Simulation summary

Q: What does optB88-vdW give for the (001) TiMoN<sub>2</sub>O<sub>2</sub> surface (space group C2/m, no. 12) (18.9 Å thin film)?
A: The ionization energy is 6.49 eV.

Q: What does PBE give for the (100) ferroelectric NaNO<sub>2</sub> surface (8.9 Å thin film)?
A: The ionization energy is 5.41 eV.